DFT results

When the Al–N complex, with Al substituting for Si and N sitting off-center in the Ni vacancy, in orthorhombic nickel monosilicide (NiSi) (Pnma, no. 62) (MnP type structure, 96-site supercell, 1.89 Å apart, on lattice sites 2.31 Å apart, sharing 1 host neighbour, N beside 2 Si and 1 Ni) is calculated with RPBE on rescaled r2SCAN geometries (remark: not checked against measurements; may include binding to the vacancy beside N; the interaction reaches far, so further shells and periodic images may matter), the pair binding energy (positive when binding is favorable) is 0.303 eV.
We ran rev-vdW-DF2 on r2SCAN+rVV10 geometries on Ga/1H-WS2 free-standing monolayer with a four-S vacancy cluster made of two adjacent empty columns (one Ga atom) (remark: the same calculation in r2SCAN+rVV10 missed its lab check) and found that its binding strength at the deepest site, measured from the isolated atom (positive if bound) is 2.51 eV, its energy at the penetration transition state, referenced to the free atom is -0.24 eV, its ΔE_min (ref. adatom on pristine sheet) is -1.62 eV and its relative energy of the pass-through transition state (zero: adatom on pristine sheet) is 0.65 eV.
We ran RPBE on rescaled r2SCAN geometries on the Mn_Ru + C_i defect complex in hexagonal elemental ruthenium (Ru) (P63/mmc, no. 194) (96-site supercell, 4.50 Å apart, sharing 1 host neighbour, C beside 6 Ru) (remark: not checked against measurements; the functionals find different magnetic states) and found that its pair binding energy (positive when binding is favorable) is 0.038 eV.
We ran PBEsol on rescaled r2SCAN geometries on the substitutional Ag-S pair (both on Cu sites) in cubic copper (Cu) (Fm-3m, no. 225) (108-site supercell, 4.38 Å apart, on lattice sites 4.37 Å apart, sharing 2 host neighbours) (remark: the same calculation in r2SCAN missed its lab check on indium's pairs in Cu and Ag) and found that its pair binding energy (positive when binding is favorable) is 0.008 eV.
When single C atom on free-standing 1H-MoS2 (monolayer), two S vacancies, one per face, at the shortest possible distance is calculated with rev-vdW-DF2 on r2SCAN+rVV10 geometries (remark: barely checked against measurements), the BE at the most stable site (vs. gas-phase atom, positive if bound) is 8.02 eV.
We ran DFT (r2SCAN) on the C-H pair (interstitial C and interstitial H) in Mo (Im-3m) (108-site supercell, 2.05 Å apart, sharing 3 host neighbours, C beside 6 Mo, H beside 4 Mo) (remark: not checked against measurements; the interaction reaches far, so further shells and periodic images may matter) and found that its pair binding energy (positive when binding is favorable) is -0.329 eV.
When a free-standing graphene membrane with a 21.8° 5-7 tilt grain boundary and one S atom is calculated with RPBE-D3(0) on r2SCAN+rVV10 geometries (remark: barely checked against measurements; a lower site may be missing), the BE at the most stable site (vs. gas-phase atom, positive if bound) is 1.15 eV and the relative stability vs an adatom on the pristine sheet at the deepest site (negative = more stable) is -0.54 eV.
We ran PBEsol on rescaled r2SCAN geometries on interstitial oxygen paired with off-centre substitutional sulfur on the aluminum site in cubic aluminium (Al) (Fm-3m, no. 225) (108-site supercell, 2.79 Å apart, sharing no host neighbours, O beside 3 Al, S beside 3 Al) (remark: not checked against measurements; may include binding to the vacancy beside S) and found that its pair binding energy (positive when binding is favorable) is 0.034 eV.
We ran PBEsol on rescaled r2SCAN geometries on the Mn_Co + C_i defect complex in cubic cobalt metal (Co) (Fm-3m, no. 225) (108-site supercell) (remark: not checked against measurements) and found that its E_b of the most stable configuration found (E_b > 0 for attraction) is 0.135 eV.
We ran HSE06-D3(BJ) on r2SCAN+rVV10 geometries on one Cl atom on free-standing monolayer h-BN with a four-atom hole (one N and its three neighbours) whose 6 rim atoms are replaced by O (remark: barely checked against measurements; a site away from the opening is lower) and found that its BE at the most stable site (vs. gas-phase atom, positive if bound) is 0.23 eV, its ΔE relative to ½ Cl2, deepest site is 1.08 eV and its relative stability vs an adatom on the pristine sheet at the deepest site (negative = more stable) is 0.26 eV.
We ran DFT (r2SCAN) on the Mn_Ir + H_i defect complex in cubic iridium (Ir) (Fm-3m, no. 225) (108-site supercell, 3.28 Å apart, sharing 3 host neighbours, H beside 6 Ir) (remark: not checked against measurements) and found that its pair binding energy (positive when binding is favorable) is 0.050 eV.
We ran r2SCAN+rVV10 on single V atom on freestanding 1T-HfSe2 monolayer with one Se vacancy in the top Se layer (remark: this method missed its lab check) and found that its binding strength at the deepest site, measured from the isolated atom (positive if bound) is 3.35 eV, its ΔE at the most stable site vs. bulk V is 1.57 eV and its ΔE_min (ref. adatom on pristine sheet) is -0.34 eV.
We ran RPBE on rescaled r2SCAN geometries on the complex of off-centre F_Rh with one O interstitial in cubic elemental rhodium (Rh) (Fm-3m, no. 225) (108-site supercell, 2.81 Å apart, sharing no host neighbours, F beside 3 Rh, O beside 4 Rh) (remark: not checked against measurements; may include binding to the vacancy beside F; the interaction reaches far, so further shells and periodic images may matter) and found that its pair binding energy (positive when binding is favorable) is 0.339 eV.
We ran r2SCAN+rVV10 on lone strontium adatom on suspended monolayer graphene with a subnanometre one-ring pore (six C atoms removed) whose 6 edge atoms are each capped by one fluorine atom (remark: this method missed its lab check; a lower state that displaces an atom of the sheet isn't counted) and found that its binding strength at the deepest site, measured from the isolated atom (positive if bound) is 1.77 eV, its ΔE at the most stable site vs. bulk Sr is 0.21 eV and its ΔE_min (ref. adatom on pristine sheet) is -0.52 eV.